First-principles data

an orthorhombic PbBi₂S₄(100)/cubic SrF₂(111) stack was studied in r2SCAN+rVV10 with HSE06 band edges, where its band offset VBM(PbBi₂S₄) − VBM(SrF₂) equals 4.09 eV and its band offset CBM(PbBi₂S₄) − CBM(SrF₂) equals -3.70 eV.
Within r2SCAN+rVV10 with HSE06 band edges, a tetragonal Cu₂CdSnTe₄(101)/hexagonal GaN(112̄0) stack is found to have a band offset VBM(Cu₂CdSnTe₄) − VBM(GaN) of 1.89 eV and a band offset CBM(Cu₂CdSnTe₄) − CBM(GaN) of -0.795 eV.
Within r2SCAN+rVV10 with HSE06 band edges, Cmc21 Ag2GeS3(010) on P63/mmc WSe2(0001) is found to have a band offset VBM(Ag₂GeS₃) − VBM(WSe₂) of -0.939 eV and a band offset CBM(Ag₂GeS₃) − CBM(WSe₂) of -0.734 eV.
Within r2SCAN+rVV10 with HSE06 band edges, an orthorhombic CaNb₂O₆(110)/orthorhombic RuAl₂(101) stack is found to have a band offset VBM(CaNb₂O₆) − VBM(RuAl₂) of -4.49 eV and a band offset CBM(CaNb₂O₆) − CBM(RuAl₂) of 0.204 eV.
an orthorhombic GaO₂H(100)/tetragonal K₂HgO₂(001) stack, coincidence cell 2 was studied in r2SCAN+rVV10 with HSE06 band edges, where its band offset VBM(GaO₂H) − VBM(K₂HgO₂) equals -2.50 eV and its band offset CBM(GaO₂H) − CBM(K₂HgO₂) equals -0.260 eV.
a tetragonal Ga₂AsP(100) [zincblende (110)]/tetragonal AgAuF₄(110) stack was studied in r2SCAN+rVV10 with HSE06 band edges, where its band offset VBM(Ga₂AsP) − VBM(AgAuF₄) equals 1.70 eV and its band offset CBM(Ga₂AsP) − CBM(AgAuF₄) equals 1.16 eV.
a cubic NaBr(100)/rhombohedral BaB₂O₄(112̄0) stack was studied in r2SCAN+rVV10 with HSE06 band edges, where its band offset VBM(NaBr) − VBM(BaB₂O₄) equals 0.831 eV and its band offset CBM(NaBr) − CBM(BaB₂O₄) equals -0.556 eV.
Within r2SCAN+rVV10 with HSE06 band edges, a hexagonal MoTe₂(0001)/orthorhombic BaGeO₃(001) stack is found to have a band offset VBM(MoTe₂) − VBM(BaGeO₃) of 1.93 eV and a band offset CBM(MoTe₂) − CBM(BaGeO₃) of -2.37 eV.
Within r2SCAN+rVV10 with HSE06 band edges, a monoclinic Sb₂AsS₂(201̄)/cubic GaAs(100) stack, coincidence cell 2 is found to have a band offset VBM(Sb₂AsS₂) − VBM(GaAs) of 0.0629 eV and a band offset CBM(Sb₂AsS₂) − CBM(GaAs) of -0.637 eV.
Within r2SCAN+rVV10 with HSE06 band edges, a rhombohedral Ba₂NF(0001)/rhombohedral Al₂O₃(0001) stack is found to have a band offset VBM(Ba₂NF) − VBM(Al₂O₃) of 3.82 eV and a band offset CBM(Ba₂NF) − CBM(Al₂O₃) of -2.54 eV.
a cubic PbS(100)/cubic AgBr(100) stack, coincidence cell 2 was studied in r2SCAN+rVV10 with HSE06 band edges, where its band offset VBM(PbS) − VBM(AgBr) equals 0.777 eV and its band offset CBM(PbS) − CBM(AgBr) equals -0.724 eV.
P-3m1 Pd3P2S8(0001) on P63/mmc MoTe2(0001) was studied in r2SCAN+rVV10 with HSE06 band edges, where its band offset VBM(Pd₃P₂S₈) − VBM(MoTe₂) equals -1.77 eV and its band offset CBM(Pd₃P₂S₈) − CBM(MoTe₂) equals -0.453 eV.
Within r2SCAN+rVV10 with HSE06 band edges, a cubic SiGe(110)/orthorhombic GdScO₃(100) stack (remark: 4f levels left out) is found to have a band offset VBM(SiGe) − VBM(GdScO₃) of 3.72 eV and a band offset CBM(SiGe) − CBM(GdScO₃) of -1.55 eV.
Within r2SCAN+rVV10 with HSE06 band edges, R-3m RbTmO2(0001) on R3m InSe(0001) (remark: 4f levels left out) is found to have a band offset VBM(RbTmO₂) − VBM(InSe) of 0.690 eV and a band offset CBM(RbTmO₂) − CBM(InSe) of 4.68 eV.
Within r2SCAN+rVV10 with HSE06 band edges, C2/m MgMoO4(110) on F-43m InP(110) is found to have a band offset VBM(MgMoO₄) − VBM(InP) of -2.73 eV and a band offset CBM(MgMoO₄) − CBM(InP) of 0.999 eV.
Within r2SCAN+rVV10 with HSE06 band edges, P212121 BaSiO3(001) on F-43m AlP(100) is found to have a band offset VBM(BaSiO₃) − VBM(AlP) of -2.97 eV and a band offset CBM(BaSiO₃) − CBM(AlP) of 1.23 eV.
Within r2SCAN+rVV10 with HSE06 band edges, a trigonal Sm₂O₂S(011̄1)/cubic Si(100) stack (remark: 4f levels left out) is found to have a band offset VBM(Sm₂O₂S) − VBM(Si) of -2.37 eV and a band offset CBM(Sm₂O₂S) − CBM(Si) of 0.443 eV.
Within r2SCAN+rVV10 with HSE06 band edges, a monoclinic As₂Te₃(100)/monoclinic Ba₂TiO₄(101̄) stack is found to have a band offset VBM(As₂Te₃) − VBM(Ba₂TiO₄) of 1.59 eV and a band offset CBM(As₂Te₃) − CBM(Ba₂TiO₄) of -3.51 eV.
Within r2SCAN+rVV10 with HSE06 band edges, a tetragonal ZrO₂(100)/orthorhombic PtO₂(010) stack is found to have a band offset VBM(ZrO₂) − VBM(PtO₂) of -1.54 eV and a band offset CBM(ZrO₂) − CBM(PtO₂) of 2.04 eV.
a tetragonal AlGaAs₂(100) [zincblende (110)]/cubic CrN(100) stack was studied in r2SCAN+rVV10 with HSE06 band edges, where its band offset VBM(AlGaAs₂) − VBM(CrN) equals 0.594 eV and its band offset CBM(AlGaAs₂) − CBM(CrN) equals 0.725 eV.
a tetragonal Sr₄P₂O(110)/cubic Si(111) stack, coincidence cell 3 was studied in r2SCAN+rVV10 with HSE06 band edges, where its band offset VBM(Sr₄P₂O) − VBM(Si) equals 0.152 eV and its band offset CBM(Sr₄P₂O) − CBM(Si) equals 0.941 eV.
Within r2SCAN+rVV10 with HSE06 band edges, I-42d AgGaS2(110) on Fm-3m LiBr(110) is found to have a band offset VBM(AgGaS₂) − VBM(LiBr) of 1.70 eV and a band offset CBM(AgGaS₂) − CBM(LiBr) of -2.17 eV.
Within r2SCAN+rVV10 with HSE06 band edges, a cubic PbTe(100)/cubic RbCl(100) stack is found to have a band offset VBM(PbTe) − VBM(RbCl) of 3.10 eV and a band offset CBM(PbTe) − CBM(RbCl) of -2.80 eV.
a cubic SiC₂N₄(100)/cubic CrN(100) stack was studied in r2SCAN+rVV10 with HSE06 band edges, where its band offset VBM(SiC₂N₄) − VBM(CrN) equals -1.46 eV and its band offset CBM(SiC₂N₄) − CBM(CrN) equals 2.49 eV.
an orthorhombic ZnSiN₂(010)/trigonal AlPO₄(101̄0) stack was studied in r2SCAN+rVV10 with HSE06 band edges, where its band offset VBM(ZnSiN₂) − VBM(AlPO₄) equals 2.55 eV and its band offset CBM(ZnSiN₂) − CBM(AlPO₄) equals -0.409 eV.
Within r2SCAN+rVV10 with HSE06 band edges, a rhombohedral Ga₂O₃(0001)/hexagonal WSe₂(0001) stack is found to have a band offset VBM(Ga₂O₃) − VBM(WSe₂) of -2.19 eV and a band offset CBM(Ga₂O₃) − CBM(WSe₂) of 1.03 eV.
Within r2SCAN+rVV10 with HSE06 band edges, a trigonal GeO₂(101̄0)/trigonal Si₃N₄(101̄0) stack is found to have a band offset VBM(GeO₂) − VBM(Si₃N₄) of -1.79 eV and a band offset CBM(GeO₂) − CBM(Si₃N₄) of -2.51 eV.
a cubic PbF₂(111)/cubic GaAs(111)A stack, coincidence cell 3 was studied in r2SCAN+rVV10 with HSE06 band edges, where its band offset VBM(PbF₂) − VBM(GaAs) equals -3.99 eV and its band offset CBM(PbF₂) − CBM(GaAs) equals 0.133 eV.
a monoclinic TiS₃(101̄)/monoclinic BiVO₄(110) stack, coincidence cell 3 was studied in r2SCAN+rVV10 with HSE06 band edges, where its band offset VBM(TiS₃) − VBM(BiVO₄) equals 1.27 eV and its band offset CBM(TiS₃) − CBM(BiVO₄) equals -0.780 eV.
a rhombohedral B(112̄0)/trigonal SiO₂(011̄1) stack was studied in r2SCAN+rVV10 with HSE06 band edges, where its band offset VBM(B) − VBM(SiO₂) equals 5.04 eV and its band offset CBM(B) − CBM(SiO₂) equals -0.767 eV.
Within r2SCAN+rVV10 with HSE06 band edges, Fm-3m NaBr(110) on F-43m LiAlGe(110) is found to have a band offset VBM(NaBr) − VBM(LiAlGe) of -4.11 eV and a band offset CBM(NaBr) − CBM(LiAlGe) of 0.905 eV.
Within r2SCAN+rVV10 with HSE06 band edges, a trigonal La₂O₂S(0001)/cubic GaAs(111)B stack is found to have a band offset VBM(La₂O₂S) − VBM(GaAs) of -1.80 eV and a band offset CBM(La₂O₂S) − CBM(GaAs) of 0.978 eV.